Simulation summary

amorphous In-Ga-Zn oxide (In:Ga:Zn = 2:1:1), O atom (of a hydroxyl; neighbours Zn at 2.02 Å (which has 4 O), Zn at 2.09 Å (5 O), In at 2.17 Å (6 O); H at 0.996 Å; 1.0 Å from the defect) at interstitial H (charge +1; as a hydroxyl; nearest metals Zn at 2.4 Å, In at 2.6 Å, Zn at 2.6 Å, Ga at 2.7 Å and In at 2.8 Å)
functional: r²SCAN ΔSCF
remark: a learned potential made the glass; includes a lasting rearrangement of the glass; without the cell's charged background, about 0.2 eV higher per unit of positive charge
O 1s binding energy relative to the average for oxygen in the defect-free film: 1.03 eV

gas-phase dissociative electron attachment e⁻ + MoCl3(NCMe)2 → MoCl3(NCMe)⁻ + MeCN, NCMe: acetonitrile
functional: B2GP-PLYP-D3(BJ)//ωB97X-D3(BJ)
remark: not checked against measurements
minimum energy thermochemically required for the reaction at 0 K: -1.07 eV

an isolated pair of neutral Se and Rb atoms, lowest electronic state found, spin-unrestricted
functional: scalar-relativistic ωB97M-V
remark: unlike r2SCAN's
Nα − Nβ at R = 0.4 Å: 1

S at the grain boundary of a Σ3 (112)[1-10] symmetric tilt bicrystal of fcc Ir, Ir-site substitution, solute areal density 5.52 nm⁻²
functional: r²SCAN + Landauer transport
remark: this method missed its lab check on pure metals' clean boundaries; may not be converged
increase in resistance-area product over the clean boundary: 0.233 fΩ m²
area-specific resistance: 0.808 fΩ m²
average electron reflection coefficient: 61.8 %
area-normalized Landauer conductance: 0.7646 ×10¹⁵ S/m²

wurtzite-type AlN with calcium substituted on 8.33% and hafnium on 8.33% of the cation sites, (0001) epitaxial film, +3% biaxial strain, alloy modeled by one Al40Ca4Hf4N48 SQS
functional: r²SCAN+rVV10
Bader charge of Al (average): 2.49 e
Bader charge of Ca (average): 1.45 e
Bader charge of Hf (average): 2.35 e
Bader charge of N (average): -2.39 e

gas-phase reaction RhCp(CO)(SMe2) → RhCp(CO) + Me2S
functional: ωB97M-V//PBE0-D3(BJ)
remark: not checked against measurements; a ground state's spin is unsure
bond dissociation energy at 298 K (as an enthalpy): 163.9 kJ/mol
Gibbs free energy of reaction at 298 K and 1 bar: 110 kJ/mol
Gibbs free energy of reaction at 500 K and 1 bar: 73 kJ/mol
Gibbs free energy of reaction at 700 K and 1 bar: 35 kJ/mol

substitutional In atom in the top layer of Ru(10-10)
functional: rev-vdW-DF2
remark: this method missed its lab check on pure metals
substitutional impurity formation energy (μ_In set by gaseous InH3 minus 3/2 H2, μ_Ru by bulk solid Ru): -3.55 eV
impurity segregation energy, E(this site) − E(same site type 4.6 Å deep): -2.57 eV

HCl/h-BN (single molecule, free-standing monolayer, vacancy of one N and its three neighbours, 6 rim atoms replaced by O)
functional: r²SCAN+rVV10
ZPE correction to the energy of the transition state for passing through, relative to the free gas: 0.074 eV

gaseous Mo(CO)5(PH3), name: pentacarbonyl(phosphine)molybdenum
functional: ωB97M-V//ωB97X-D3(BJ)
remark: not checked against measurements; far from the other functionals
IE_ad: 7.48 eV

otherwise clean Si(001)-2×1, band of the scissor of SiH2 bonded to two Si (one mode per cell) at the reacting site before the step SiH2* → Si* + H2(g) (bridging the two atoms of one dimer (Si and Si)), 2.4 nm² cell
functional: DFT-PBEsol
remark: not checked against measurements
IR intensity per cell from the dynamic dipole normal to the surface: 51 km/mol

neutral loss of SiH3 on electron ionization of gas-phase Sn(SiH3)3 (giving rearranged Sn(SiH3)2⁺ + 2e⁻)
functional: CCSD(T)//ωB97X-D3(BJ)
remark: not checked against measurements
minimum energy thermochemically required for the reaction at 0 K: 9.39 eV

Al3 Ti1 in No. 139, Ge solute, chemical-potential range limited by precipitation of the pure elements or by vacancies forming spontaneously, without other compounds as competing phases
functional: DFT-r2SCAN
remark: this method missed its lab check; this route is in doubt
Ti-rich equilibrium activation enthalpy of diffusion via V_Al, with its most stable site as the zero of energy: 2.93 eV
Q (V_Al mechanism, equilibrium, Al-rich, from the most stable site): 3.51 eV

alpha-TeO2, W-on-Te substitution (WTe)
functional: DFT-r2SCAN
Q_Bader(W), q = +2: 3.01 e
Q_Bader(W), q = 0: 3.00 e

In-Zn-O in the amorphous phase (In:Zn at. ratio 5:1), O atom (neighbours Zn at 2.03 Å (which has 4 O), In at 2.15 Å (5 O), In at 2.28 Å (5 O), In at 2.32 Å (5 O); 2.6 Å from the defect) at an O vacancy (charge +2; the missing O was bonded to 4 In and 1 Zn; nearest metals Zn at 2.2 Å, In at 2.5 Å, In at 2.6 Å, In at 2.7 Å and In at 2.8 Å)
functional: DFT-r2SCAN
remark: such values missed their lab check; a learned potential made the glass
C_Q (e²qQ/h) of ¹⁷O: 1.29 MHz
asymmetry ηQ of the quadrupole coupling tensor: 0.71

gas-phase reaction MoF6 → MoF5 + F
functional: a collision-limit estimate on ωB97M-V//PBE0-D3(BJ) with Lindemann falloff
remark: not checked against measurements
log10(k_max / s⁻¹) at 300 °C in 100 Pa N2, with k_max an upper bound on the rate constant: -12.8

WSi2 in I4/mmm, C11b structure, in tension along [101], other stresses relaxed
functional: RPBE
remark: not checked against measurements; in r2SCAN an instability sets in before the peak
engineering tensile strain at peak stress: 15 %

gaseous Ni(tfac)2, tfac: trifluoroacetylacetonato
functional: PBE0-D3(BJ)
remark: a ground state's spin is unsure
dipole moment: 0.03 D
HOMO level: -7.08 eV
computed E_LUMO − E_HOMO: 5.00 eV
ZPVE: 478.2 kJ/mol
S°(298 K): 623 J/(mol K)
harmonic vibrational frequency of the most intense IR band: 1670 cm⁻¹

monoclinic-phase ZrO2(-111) with no adsorbates, reaction HfCl3* → HfCl2* + Cl* (further dissociation; following HfCl4 → HfCl3* + Cl*; the grafted Hf is bonded to two O of the surface), surface supercell of 1.33 nm²
functional: HSE06-D3(BJ)//r²SCAN+rVV10
remark: not checked against measurements
Ea: 0.76 eV
reverse barrier: 0.17 eV

charge-compensated Gd-doped tetragonal Hf0.5Zr0.5O2 (P42/nmc) with Gd on 18.8% of cation sites and vacancies on 4.69% of O sites, relaxed lattice parameters and positions (zero stress), one Hf13Zr13Gd6O61 SQS, no configurational averaging
functional: r²SCAN+rVV10
remark: the tetragonal cell is distorted, and is tetragonal only on average; nearer to cubic than to tetragonal
mean Born effective charge on Gd atoms: 4.03 e
mean Born effective charge on Hf atoms: 5.25 e
mean Born effective charge on Zr atoms: 5.34 e
mean Born effective charge on O atoms: -2.65 e

the gas-phase reaction TiEt4 + NH3 → TiEt3(NH2) + C2H6
functional: ωB97M-V//PBE0-D3(BJ)
remark: not checked against measurements
reaction enthalpy change, ΔH_rxn (298 K): -115.0 kJ/mol
Gibbs free energy of reaction at 298 K and 1 bar: -114 kJ/mol
Gibbs free energy of reaction at 500 K and 1 bar: -115 kJ/mol
Gibbs free energy of reaction at 700 K and 1 bar: -116 kJ/mol

pseudomorphic Re film on Ta(100), 2-monolayer film
functional: r²SCAN+rVV10
electronic work function (EWF): 4.51 eV
shortest distance between the first layer and substrate Ta atoms: 2.84 Å
Bader charge per atom in the first layer: -0.40 e
abs(ms) per atom in the topmost layer, Hirshfeld partitioning: 0.00 μB
top-layer d-band center, εd − EF: -0.76 eV

N_O in low-density a-InGaZnO4 (5.53 g/cm³), O site, original bond lengths Zn–O 2.07 Å, In–O 2.09 Å, In–O 2.15 Å, Zn–O 2.17 Å
functional: DFT-r2SCAN
remark: a learned potential made the glass; not checked against measurements, and a related check on crystals missed; one site in one model
reaction energy ΔE for V_O (charge 0) + ½N2 → filled site (charge -1) with EF at the conduction band minimum (negative if favourable): 0.84 eV
reaction energy ΔE for V_O (charge +2) + ½N2 → filled site (charge -1) with EF at the conduction band minimum (negative if favourable): 1.12 eV

Rh1 Si1 in No. 198, free-standing [110] nanowire (d = 0.59 nm), 14 atoms per unit cell, composition Rh7Si7, T = 300 K, transport along the wire axis
functional: PBEsol on rescaled r²SCAN geometries
remark: not checked against measurements
ballistic conductance for a Fermi level shift of -0.2 eV: 0.646 G₀
ballistic conductance for a Fermi level shift of -0.1 eV: 1.01 G₀
ballistic conductance for a Fermi level shift of +0.1 eV: 1.20 G₀
ballistic conductance for a Fermi level shift of +0.2 eV: 1.37 G₀

an isolated pair of neutral Cl and Br atoms, lowest electronic state found, relative to the separate atoms
functional: scalar-relativistic PBE0
remark: not checked against measurements
pair interaction energy at an interatomic distance of 0.5 Å: 1169.4 eV
pair interaction energy at an interatomic distance of 0.6 Å: 649.5 eV
pair interaction energy at an interatomic distance of 0.7 Å: 394.4 eV
pair interaction energy at an interatomic distance of 0.8 Å: 255.9 eV
pair interaction energy at an interatomic distance of 0.9 Å: 169.6 eV
pair interaction energy at an interatomic distance of 1 Å: 111.8 eV

hcp Ru(0001) / 3.5 O atoms per nm² / fcc Rh(111) junction, ordered bottom → top, strained ≤0.3%, close-packed directions in parallel
functional: r²SCAN + Landauer transport
remark: this method missed its lab check on sharp joins of pure metals; an idealized interface; it has moments that may be an artifact; a lower structure may exist
area-specific resistance: 0.423 fΩ m²
average electron reflection coefficient, incident from the bottom Ru: 38.2 %
mean electron reflection probability for incidence from the upper Rh: 51.4 %
area-normalized Landauer conductance: 1.058 ×10¹⁵ S/m²

Ir on free-standing pristine 1L h-BN under +6% biaxial strain (tensile), transition-state structure for through-plane migration across the sheet
functional: r²SCAN+rVV10
sheet deformation energy: 8.26 eV

ordered Sc0.125Al0.875N in No. 8, interstitial Ta atom (Ta_i), atomically ordered alloy
functional: DD-RSH-CAM
remark: a lower state may be missing; spin-orbit coupling matters here, and is left out; less sure for a partly filled d or f shell; this method missed its lab check
(4+/3+) charge transition level above the VBM: 2.32 eV
(4+/3+) charge transition level below the CBM: 3.70 eV
(3+/2+) charge transition level above the VBM: 3.32 eV
(3+/2+) charge transition level below the CBM: 2.69 eV
(2+/+) charge transition level above the VBM: 4.05 eV
(2+/+) charge transition level below the CBM: 1.96 eV

Cu in Fm-3m, Cl trapped at a vacancy, Cl next to 12 Cu
functional: RPBE on rescaled r²SCAN geometries
remark: not checked against measurements; the small cell strains the interstitial, raising its energy
vacancy trapping energy of interstitial chlorine neglecting zero-point energy (positive when trapping is favorable): 3.11 eV
vacancy trap binding energy for the chlorine interstitial (attraction positive, r2SCAN ZPVE included): 3.15 eV

the reaction CH3C(O)CHC(CH2)O* → CH2C(O)CHC(CH2)O* + H* on Ni/Si-terminated NiSi(010) (axes b < a < c)
functional: r²SCAN+rVV10//rev-vdW-DF2
remark: the same calculation in rev-vdW-DF2 missed its lab check
barrier height from the adsorbed reactant to the transition state: 0.92 eV

F-43m InAs host with selenium incorporated at 3.7% of the arsenic lattice positions (6.6×10²⁰ cm⁻³), periodically arranged neutral impurities, cell dimensions from r2SCAN+rVV10 for the undoped crystal, no spin-orbit interaction
functional: TASK on r²SCAN geometries
remark: not checked against measurements
computed undoped host band gap: 0.654 eV

an extra Zn atom in amorphous Al2O3, charge +1, Fermi level at mid-gap, mean over cells' lowest sites
functional: r²SCAN+rVV10 on r²SCAN geometries
remark: not checked against measurements; a learned potential made the glass
heat of solution relative to bulk Zn: 1.45 eV
formation energy with μ_Zn set to the energy of an isolated Zn atom: -0.23 eV

a-InGaZnO (In:Ga:Zn = 4:1:1), Zn atom (bonded to 4 O; 2.85 Å from the defect) at an O vacancy (charge +2; the missing O was bonded to 2 In and 2 Zn; nearest metals In at 2.0 Å, Zn at 2.4 Å, In at 2.7 Å, Zn at 2.8 Å and In at 3.4 Å)
functional: HSE06 on r²SCAN geometries
remark: such values missed their lab check; a learned potential made the glass; includes a lasting rearrangement of the glass
zinc-67 quadrupolar coupling C_Q: -31.4 MHz